The reaction Al-O + NH3 → Al-NH2 + H-O of one molecule with one Al-O bond in a-Al2O3 (at one 1.88 Å bond picked for a low transition state, with the attacked Al bonded to 5 O, and the leaving O to 3 Al at angles of 94° and 131° to the bond) was studied in rev-vdW-DF2 on r2SCAN+rVV10 geometries (remark: barely checked against measurements; a learned potential made the glass; other bonds change too; probably about 0.2 eV too low, to judge by coupled cluster on molecules; the search is unsure in glasses with a metal; the attacked bond doesn't fully break), where its barrier height ΔE‡ relative to the infinitely separated molecule and glass equals 0.61 eV.

H2(ad) → 2 H(ad) on Rh(111) (EtCp precoverage: 2.5 nm⁻²) (1.57 nm² cell) was studied in harmonic transition-state theory on optB88-vdW//rev-vdW-DF2 (remark: the same calculation in rev-vdW-DF2 missed its lab check on clean surfaces' barriers; an adsorbed state may be short-lived; it may split as it lands), where its 200 °C forward rate constant, log10(k/s⁻¹) equals 10.0, its 300 °C forward rate constant, log10(k/s⁻¹) equals 10.1 and its 400 °C forward rate constant, log10(k/s⁻¹) equals 10.2.

The reaction O-H* + NbCl5 → O-NbCl4* + HCl (first ligand exchange) on (101) surface of α-cristobalite SiO2 with 4.9 Q³ silanols per nm² (1.63 nm² cell) was studied in transition-state theory on rev-vdW-DF2//r2SCAN+rVV10 (remark: r2SCAN+rVV10 missed its lab check on barriers), where its log10(kf/s⁻¹) at 300 °C starting from the adsorbed pre-reaction complex equals 8.1 and its log10(kf/s⁻¹) at 400 °C starting from the adsorbed pre-reaction complex equals 8.8.

Ir(C2H4)Cl2* → IrCl2* + C2H4* on Ir(111) was studied in harmonic transition-state theory on r2SCAN+rVV10//rev-vdW-DF2 (remark: the same calculation in rev-vdW-DF2 missed its lab check on barriers; a bond is so stretched that an adsorbate may be little more than its pieces), where its base-10 logarithm of the per-site reverse rate constant in s⁻¹ at 300 °C and unit coverages equals 6.4.

The C_i defect in SiTi (Pnma) (most stable site, C taken from CH4 with release of H2) was studied in r2SCAN+rVV10 on rescaled r2SCAN geometries (remark: not checked against measurements), where its heat of solution without zero-point correction equals 2.88 eV and its solution energy including r2SCAN zero-point energy equals 2.32 eV.

O-site vacancy in amorphous quaternary In–Ga–Zn–O, In:Ga:Zn = 5:1:3 (168-atom sample no. 5, Fermi level at the conduction band minimum, against ½O2) was studied in DD-PBE0 (remark: a learned potential made the glass; not checked against measurements; corrected for the glass's own relaxation), where its ΔEf of the most stable configuration among the sites, q = 0 equals 2.20 eV.

Within r2SCAN+rVV10, the reaction AlI3* → Al vacancy + AlI3(g) at a top Al atom (originally bonded to 5 F) on amorphous AlF3 (1.39 nm² cell) (remark: not checked against measurements; a state may be metastable; one site of one small amorphous model) is found to have an E_des of the etch product of 2.54 eV.

Within HSE06, a Si dangling bond (backed by three C) near the interface of Al2O3 on 4H-SiC(0001) (0.8 Å into the 4H-SiC from interface 1, the Si face, (0001), of 4H-SiC against Al2O3, total charge 0, reaction: Si• + HF → Si-F + H) (remark: one path at one site in one model; a route with other bond changes is lower; not checked against measurements) is found to have an ETS − E(DB⁰) − E(HF, gas) of 0.77 eV.

Within r2SCAN+rVV10//rev-vdW-DF2, C2H2/Ti5Si3(0001) with mixed Si/Ti termination (remark: the same calculation in rev-vdW-DF2 missed its lab check; run without spin, with rev-vdW-DF2's change with spin added; the program warned about an electronic state) is found to have an energy of adsorption (negative = exothermic) of -4.62 eV and an E_form using CH4 gas and H2 gas as references of 0.28 eV.

CH3F adsorbed on Ru(0001) precovered with 1 ML H in fcc hollows (coverage 0.99 per nm², intact) was studied in r2SCAN+rVV10, where its Q_Bader(adsorbate), net equals -0.02 e and its change in work function on adsorption (ΔΦ) equals -0.30 eV.

CH3N* dissociation into CH3* and N* on the N-terminated ε-TaN(10-11) surface was studied in rev-vdW-DF2, where its dTS(C-N), breaking bond equals 2.02 Å, its magnitude of the imaginary frequency at the transition state in the rigid-slab approximation equals 580 cm-1, its net atomic Bader charges summed over the adsorbate in the transition state equals -1.27 e and its zero-point energy correction to the forward activation energy equals -0.12 eV.

gaseous MoOCl(NMe2) (name: chloro(dimethylamido)oxomolybdenum) was studied in ωB97X-D3(BJ) (remark: a ground state's spin is unsure), where its zero-point energy equals 2.358 eV.

Within r2SCAN+rVV10//rev-vdW-DF2, *CH2CHCHCH2 → *CH2CHCCH2 + *H over Mo(110) (remark: the same calculation in rev-vdW-DF2 missed its lab check) is found to have an activation barrier relative to the adsorbed reactant of 0.37 eV and a transition-state level on the energy profile, with the gas-phase reactant as zero of -2.90 eV.

MoCl5 adsorbed on bare WC(0001), ending in W (0.88 nm² cell) was studied in r2SCAN+rVV10 (remark: a lower, reacted state exists; the adsorbed molecule has a nearly broken bond), where its shift in the slab cell's dipole moment caused by adsorption (positive end towards vacuum counted as positive) equals -0.18 e Å, its adsorption-induced change in work function, ΔW equals 0.35 eV, its ZPVE contribution to the adsorption energy equals 0.03 eV and its adsorption entropy from harmonic vibrational frequencies at 250 °C and 1 bar equals -208 J/(mol K).

cubic perovskite NbO3Sr (r2SCAN structure) was studied in LAK + Boltzmann transport with a constant relaxation time (remark: the same calculation in r2SCAN missed its lab check on Hall coefficients for a constant mean free path), where its ordinary low-field Hall coefficient RH at 295 K (negative for electrons) equals -3.03 ×10⁻¹⁰ m³/C.

migration of the O atom from a deeper site toward the Si-terminated (110) surface of Mo3Si (1.5 O atoms/nm², from its most stable site up to 2.15 Å deep to that on the surface) was studied in BEEF-vdW on rescaled rev-vdW-DF2 geometries (remark: not checked against measurements), where its overall barrier height excluding zero-point energy equals 0.03 eV.

Within r2SCAN-D4//ωB97X-D3(BJ), the gas-phase dissociative ionization e⁻ + InMe(NCO) → In(NCO) + CH3⁺ + 2 e⁻ (remark: not checked against measurements) is found to have a 0 K thermochemical threshold energy of 10.78 eV.

The Cr_i defect in c-Si (charge +1, spin 5/2, about Td symmetry, nucleus: Si with 4 Si at 2.35 to 2.36 Å, 5.95 Å from the atom with the most spin, mean of 12 alike) was studied in DD-PBE0 on HSE06 geometries (remark: the isotropic part lacks core polarization), where its Si-29 contact hyperfine constant equals -1.45 MHz and its silicon-29 dipolar hyperfine coupling constant (A∥ − A_iso)/2 equals -0.17 MHz.

The H_i–H_i center in zinc-blende SZn (in its lowest form at each charge) was studied in DD-r2SCAN (remark: the pair may not be bound; not checked against measurements), where its algebraically smallest eigenvalue of Pij, the elastic dipole tensor, in the +2 charge state with EF at the valence-band edge (positive if the crystal expands) equals 12.9 eV, its middle eigenvalue of the elastic dipole tensor, charge state +2, EF at the valence band maximum (positive for lattice expansion) equals 13.2 eV and its P_max(q = +2, EF = E_VBM), largest eigenvalue of the elastic dipole tensor (positive = expansion) equals 16.3 eV.

Within ωB97M-V//ωB97X-D3(BJ), gaseous GeF3(SMe2) (name: (dimethyl sulfide)trifluorogermanium) (remark: not checked against measurements) is found to have an adiabatic IP of 6.81 eV.

Within PBEsol, O_N in a stack of (001)-oriented m-HfO2 between (111)-oriented TiN electrodes (3.5 Å inside the electrode from interface 1, at a site bonded to 6 Ti, 6.3×10¹³ per cm²) (remark: one site in one model) is found to have a qB(O), the net Bader charge of -1.39 e.

Within PBEsol on HSE06 geometries, the Y_Ti defect in anatase O2Ti (charge +1, spin 1, about D2d symmetry) (remark: a lower, rearranged state exists) is found to have a total spin population on the O atoms of 2.10 electrons, a total spin population on the Ti atoms of -0.09 electrons and a total spin population on the Y atoms of 0.00 electrons.

Within RPBE//r2SCAN+rVV10, the etch step *AuCl + *Cl → AuCl2(g) (the Au is an adatom, and takes Cl from the terrace) on Au(111) whose terrace holds 5.2 Cl atoms per nm² (1.16 nm² cell) (remark: not checked against measurements) is found to have an Ea of 0.38 eV and a transition-state energy relative to the adsorbed products of 1.00 eV.

the second intermediate in the aqueous cleavage of the Si-O bond of Si(OPO(OH)2)(OSiH3)2-OSiH3 (a cluster model of SiO2) by HF with H3O⁺ (3 further explicit waters, etchant at 1 mol/L, its parts already together, associative path; at this point: adduct) was studied in ωB97M-V/SMD//B3LYP-D4, where its WBI of the Si–O bond to the leaving group equals 0.38, its IAO charge on the central Si atom equals 1.93 e, its leaving O atom charge (IAO) equals -0.82 e and its Si–F Wiberg index for the newly created bond equals 0.50.

Within PBEsol ΔSCF on r2SCAN+rVV10 geometries, a surface Hf atom (bonded to 6 O, and to O of the adsorbate; 1.8 Å below the adsorbate-free surface's top heavy atom) beside intact adsorbed BuPO3H2 on hydroxyl-covered monoclinic HfO2(-111) with OH densities of 2.3 nm⁻² (terminal) and 2.3 nm⁻² (bridging) (coverage 0.76 per nm²) (remark: its lab check passed, but had no case like this; at best metastable, as a reacted form is lower; less sure for a transition metal in a compound) is found to have a ΔBE(Hf 4f7/2) vs. the substrate peak of 0.10 eV.

Within r2SCAN+rVV10, the removal of one surface atom as Ag(g) on initially clean Ag(111) after adsorption of 4.6 I atoms per nm² (0.86 nm² cell) (remark: not checked against measurements; an upper bound) is found to have a removal energy at the easiest site found, with any ligands taken from the surface of 3.55 eV.

A Ga atom (bonded to 5 O; 3.66 Å from the defect) at interstitial H (charge -1; as H on metal; nearest metals In at 1.7 Å, Zn at 2.4 Å, Zn at 2.4 Å, Zn at 2.5 Å and In at 2.8 Å) in amorphous multicomponent oxide with In, Ga and Zn cations in a mole ratio of 3:1:2 was studied in LAK on r2SCAN geometries (remark: such values missed their lab check; a learned potential made the glass; usually not the lowest form at this charge; the sign means little, as η is near 1), where its nuclear quadrupole coupling constant C_Q of ⁷¹Ga equals 9.6 MHz.

An O atom (bonded to 1 In and 2 Ga at 1.86 to 2.24 Å) in amorphous In-Ga-Zn oxide (In:Ga:Zn = 1:2:1) (defect-free, quenched sample 2) was studied in HSE06 on r2SCAN geometries (remark: such values missed their lab check; a learned potential made the glass), where its nuclear quadrupole coupling constant C_Q of ¹⁷O equals 4.87 MHz.

an isolated slab with 6 metal-atom layers built from bulk ferroelectric Pca21 ZrO2 in the (011) orientation (polar axis c, with 3 H2O taken up on each face and 1 × (H⁺ taken off on the positive face and H⁺ added on the negative face) per 38 Å² cell) was studied in HSE06 on r2SCAN+rVV10 geometries (remark: not checked against measurements; sensitive to the arrangement of H; the k-mesh can miss a band edge), where its ionization energy at the positive polar face equals 7.25 eV, its E_vac − E_VBM at the negative polar surface equals 6.88 eV, its electron affinity of the positive polar surface equals 1.64 eV, its Eea (negatively polarised face) equals 1.27 eV and its calculated band gap (counting any surface states) equals 5.6 eV.

An In atom (with a share of the trapped electrons; neighbours O at 2.09, 2.20, 2.21 and 2.30 Å; nearest metal In at 2.90 Å; 2.8 Å from the defect) at an O vacancy holding one H (charge -1; as H on metal; the missing O was bonded to 3 In and 1 Zn; nearest metals Zn at 1.9 Å, In at 2.2 Å, In at 2.2 Å, In at 2.8 Å and Zn at 3.5 Å) in amorphous multicomponent oxide with In, Ga and Zn cations in a mole ratio of 2:1:1 was studied in r²SCAN (remark: such values missed their lab check, which had only other elements; a learned potential made the glass; it may ionize in a larger cell; metals trap two of the electrons, and in HSE06 such forms are almost never as stable as charge +1), where its ¹¹⁵In C_Q equals 368 MHz and its η (EFG) equals 0.18.

Si-Si bond cleavage in Si(OH)F2-SiH3 (a cluster model of silicon) by HF in aqueous solution (3 further explicit waters, etchant at 1 mol/L, associative path) was studied in DLPNO-CCSD(T)/CBS//B3LYP-D4 plus ωB97M-V/SMD solvation (remark: this method missed its lab check), where its Gibbs free energy of the reactant complex relative to the separated reactants at 25 °C equals 25.6 kJ mol⁻¹, its Gibbs energy change at 25 °C on going from the separated reactants to transition state 1 (Si-F formation accompanied by 2 H transfers) equals 44.4 kJ mol⁻¹, its G_rel of the 1st intermediate (adduct, T = 25 °C, referenced to separated reactants) equals 25.9 kJ mol⁻¹, its G(TS2) − G(separated reactants) for the Si–Si bond-breaking step at 25 °C equals 106.3 kJ mol⁻¹, its G_rel of intermediate 2 after bond scission and attachment of a new group to the center (25 °C, reference: separated reactants) equals 82.2 kJ mol⁻¹ and its ΔG(separated reactants → TS3) at 25 °C with 3 H transfers in TS3 equals 83.3 kJ mol⁻¹.

Within harmonic transition-state theory on rev-vdW-DF2, the reaction Ti(N(CH3)2)Cp(NH)* → Ti(N(CH3)2)(Cp)* + NH* on N/Ti-terminated TiN(100) (remark: this method missed its lab check on barriers) is found to have a 200 °C forward rate constant, log10(k/s⁻¹) of -12.2, a 300 °C forward rate constant, log10(k/s⁻¹) of -7.7, a 400 °C forward rate constant, log10(k/s⁻¹) of -4.5 and a base-10 logarithm of the per-site reverse rate constant in s⁻¹ at 300 °C and unit coverages of 8.4.